First-principles data

- O⁻ formation from gaseous MnO(OH)2 by electron-induced ion-pair dissociation, leaving Mn(OH)2⁺: PBE0-D3(BJ)//ωB97X-D3(BJ) (remark: not checked against measurements) thermochemical threshold energy at 0 K 10.78 eV
- O-vacancy defect near the interface of an amorphous Y2O3 film on amorphous SiO2, 1.3 Å into the amorphous Y2O3 from interface 1, total charge +1, reaction: H in the O vacancy → the vacancy + H on a nearby anion: HISS + transition-state theory with a kT/h prefactor (remark: one path at one site in one model; not checked against measurements) log10 of the zero-point-corrected forward rate per second (at 125 °C) -24.9, log10 of the zero-point-corrected forward rate per second (at 400 °C) -9.2
- SiCl4 adsorbed on α-cristobalite SiO2(101) with 4.9 OCH3 per nm², coverage 0.61 per nm², reacted: split into SiCl3 (on O) and CH3Cl (with CH3 from the surface, unbound), 1 Si-Cl bond opened: r2SCAN+rVV10 (remark: not checked against measurements; other products may be lower) reactive adsorption energy from the gas (negative if exothermic) -1.21 eV
- InGaZnO4 (amorphous), O atom (bonded to 1 In and 2 Ga at 1.89 to 2.20 Å), quenched structure 1, no defects: HSE06 on r2SCAN geometries (remark: such values missed their lab check; a learned potential made the glass) quadrupole coupling C_Q of ¹⁷O 5.16 MHz
- Mg (No. 139): TASK (remark: not checked against measurements; the lattice has imaginary phonons at 295 K in one or more functionals) product ρλ of resistivity and mean free path (constant mean free path, along a) 9.59 ×10⁻¹⁶ Ω m², product ρλ of resistivity and mean free path (constant mean free path, along c) 9.61 ×10⁻¹⁶ Ω m², product ρλ of resistivity and mean free path (constant mean free path, averaged over directions) 9.60 ×10⁻¹⁶ Ω m²
- gas-phase dissociation SiH2(NEt2)2 → SiH(NEt2)2 + H: B2GP-PLYP-D3(BJ)//ωB97X-D3(BJ) (remark: not checked against measurements) bond dissociation energy at 0 K 3.85 eV
- Rh-site vacancy at the Rh/Si-terminated surface of the MnP-type RhSi(010) slab, bulk-terminated surface: r2SCAN + transition-state theory with r2SCAN vibrations (remark: this method missed its lab check on pure metals' adatoms; a lower path may exist) log10 of the defect's own diffusion coefficient in cm²/s at 300 °C (across [100]) -24.6, log10 of the surface mass-transport diffusivity δD in cm³/s at 100 °C (across [100], stoichiometric crystal) -55.3, log10 of the surface mass-transport diffusivity δD in cm³/s at 300 °C (across [100], stoichiometric crystal) -38.6, log10 of the surface mass-transport diffusivity δD in cm³/s at 400 °C (across [100], stoichiometric crystal) -34.0
- InF⁺ + OH⁻ channel in the electron-impact ion-pair dissociation of gas-phase InF(OH): r2SCAN-D4//ωB97X-D3(BJ) (remark: not checked against measurements) thermochemical threshold energy at 0 K 9.90 eV
- monoclinic ZrO2 (No. 14), titanium dopant on a zirconium site (Ti_Zr), charge +2, spin 1, about C1 symmetry, nucleus: O with 3 Zr at 2.02 to 2.24 Å, 2.73 Å from the atom with the most spin: PBEsol on HSE06 geometries (remark: a lower, rearranged state exists) isotropic ¹⁷O hyperfine coupling a -4.54 MHz, axial ¹⁷O hyperfine coupling b (A∥ = a + 2b) 4.38 MHz, quadrupole coupling eQVzz/h of ¹⁷O -0.85 MHz, net spin on the atom (in its Voronoi cell) 0.108 electrons
- elementary step NH3* + Br* → NH2* + HBr* on Mo(111): rev-vdW-DF2 N-H distance in the transition state (breaking bond) 2.07 Å, H-Br distance in the transition state (forming bond) 1.47 Å, magnitude of the transition state's imaginary frequency (rigid slab) 413 cm-1, net Bader charge on the adsorbate in the transition state -0.57 e, zero-point correction to the forward barrier -0.17 eV
- single Ge-for-Ni substitution 1.7 Å under the mixed Ni–Si termination of NiSi(111), indexed with b < a < c: rev-vdW-DF2 (remark: this method missed its lab check on pure metals; metastable, as the impurity lies over 1 eV lower away from the site) substitution energy (Ge taken from solid Ge, Ni returned to ferromagnetic solid Ni) 2.29 eV, segregation energy (from the like site 4.0 Å deep, negative if this site is favored) -0.66 eV
- Sb on Se's site in free-standing monolayer 1T-PtSe2: rev-vdW-DF2 (remark: such values missed their lab check) transition level above valence band (+1/0) -0.06 eV, transition level below conduction band (+1/0) 1.37 eV, transition level relative to the vacuum level (+1/0) -5.93 eV, transition level above valence band (0/-1) 0.71 eV, transition level below conduction band (0/-1) 0.59 eV, transition level relative to the vacuum level (0/-1) -5.15 eV